Calculated properties

According to B3LYP-D4/C-PCM with 12 explicit outer waters, [CeCl(H2O)7]3+ in water (square antiprismatic, singlet) has a mean bond length from Ce to Cl of 2.652 Å, a mean bond length from Ce to water of 2.426 Å, a number of hydrogen bonds donated to the outer waters of 12 and a number of hydrogen bonds accepted from the outer waters of 1.
According to LAK on r2SCAN geometries, an O atom (neighbours Ga at 1.88 Å (which has 4 O), Ga at 1.90 Å (4 O), Ga at 1.99 Å (5 O); 3.3 Å from the defect) at an O vacancy (charge +2; the missing O was bonded to 1 In, 1 Ga and 1 Zn; nearest metals Zn at 2.4 Å, In at 2.5 Å, Ga at 2.8 Å, Zn at 3.1 Å and Zn at 3.3 Å) in amorphous oxide with a metal composition of In:Ga:Zn = 1:3:2 (remark: such values missed their lab check; a learned potential made the glass) has a quadrupole coupling C_Q of ¹⁷O of 4.21 MHz and a field-gradient asymmetry η of 0.28.
At the rev-vdW-DF2 level, Ta(CH3C(CH2)(CH3)N)(N(CH3)2)3 adsorbed on N-terminated ε-TaN(10-11) shows a net Bader charge on the adsorbate of -0.59 e, a work function change on adsorption (one adsorbate per 1.96 nm²) of -0.76 eV and a highest harmonic wavenumber of the adsorbate of 3052 cm-1.
According to transition-state theory on optB88-vdW//r2SCAN+rVV10, the reaction [S]* + MoF6 → F* + [S]MoF5* at a full inhibitor layer of butanethiol (bound by BuSH → C4H9* + S* + ½ H2; 2.7 per nm²) on clean tungsten (110) surface (1.48 nm² cell, gas at 10 Pa) (remark: not checked against measurements; from a constrained structure, not a true saddle; the product can fall back, so it assumes a further step that takes 1 s; with estimated vibrations) has a log10 of the net rate per site in s⁻¹, ignoring competing reactions (250 °C) of -5.3, a log10 of the net rate per site in s⁻¹, ignoring competing reactions (400 °C) of -4.1 and a log10 of the net rate per site in s⁻¹, ignoring competing reactions (550 °C) of -4.0.
At the RPBE + dilute-defect thermodynamics level, CaSi (calcium monosilicide) (Cmcm) (0.2 at.% excess Ca) (remark: the same calculation in r2SCAN missed its lab check on diffusion in compounds; a lower path may exist) shows an effective activation energy at 300 °C of diffusion by the Si vacancy, formation plus migration (along b) of 3.19 eV, an effective activation energy at 300 °C of diffusion by the Ca antisite-vacancy pair, formation plus migration (along b) of 2.41 eV, an effective activation energy at 300 °C of diffusion by the Si antisite-vacancy pair, formation plus migration (along b) of 7.55 eV, an effective activation energy at 300 °C of diffusion by the divacancy, formation plus migration (along b) of 4.19 eV, an effective activation energy at 300 °C of diffusion by the Ca interstitial, formation plus migration (along b) of 3.80 eV and an effective activation energy at 300 °C of diffusion by the Si interstitial, formation plus migration (along b) of 4.11 eV.
According to r2SCAN+rVV10, the reaction MoO2Cl2 → MoOCl2* + O* on bare CoSi2(111) with the surface stacking sequence Si/Co/Si (1.10 nm² cell) (remark: this method missed its lab check on barriers; a higher saddle may lie on the way; other bonds change too) has a transition-state energy (relative to the separated reactants) of -2.46 eV.
At the CCSD(T)//ωB97X-D3(BJ) level, the production of OH⁻ plus Ir(OH)2 by dissociative attachment of a free electron to vapor-phase Ir(OH)3 (remark: not checked against measurements; a ground state's spin is unsure) shows a thermochemical threshold energy at 0 K of 1.47 eV.
At the DFT-HSE06 level, a peroxide O-O dimer (self-trapped holes, defect charge +2) in amorphous In-Zn-O (1:3 In:Zn) (on atoms within a few Å of an O site at the top of the valence band, originally bonded to Zn at 1.98 Å, Zn at 1.98 Å, In at 2.07 Å, Zn at 2.14 Å, Fermi level at the conduction band minimum, against the perfect film) (remark: a learned potential made the glass; not checked against measurements, and a related check on crystals missed; one site in one model) shows a formation energy (charge +2) of 2.62 eV.
At the DFT-HSE06 level, Al on N's site in wurtzite AlN (P63mc) (charge +1, spin 3/2, about C3v symmetry, nucleus: N with 4 Al at 1.86 to 1.91 Å, 3.19 Å from the atom with the most spin, mean of 6 alike) shows a principal ¹⁴N hyperfine value (smallest in size) of 4.22 MHz, a principal ¹⁴N hyperfine value (middle in size) of 4.24 MHz, a principal ¹⁴N hyperfine value (largest in size) of 7.37 MHz and a core-polarization part of the isotropic ¹⁴N hyperfine coupling of -0.88 MHz.
At the DFT-r2SCAN level, a Si dangling bond (backed by two Si and one O) with added H near the interface of HfO2/nitrided SiO2 on Si(001) (0.4 Å into the Si from interface 4, the lower (001) face of Si against SiO2) (remark: one site in one model; a lower structure may be missing; the same calculation in HSE06 missed its lab check) shows a passivation reaction energy (negative if exothermic) exchanging atoms with H2 molecules (Fermi level at mid-gap of Si) of -1.33 eV.
At the r2SCAN on HSE06 geometries level, the complex formed by F replacing O and C replacing O in monoclinic hafnium oxide (charge 0, spin 1/2, on the O site with 4 Hf at a mean 2.20 Å and the O site with 3 Hf at a mean 2.08 Å, about C1 symmetry, nucleus: F with 3 Hf at 2.10 to 2.34 Å, part of the defect, 2.63 Å from the atom with the most spin) (remark: this charge is never the stable one) shows a net spin on the atom (in its Voronoi cell) of 0.001 electrons.
At the DFT-HSE06 level, a Gd substitutional in diamond (carbon) (charge -1) (remark: from a small supercell, whose images affect the defect strongly) shows an on-site force constant of Gd (in any direction) of 39.3 eV/Å².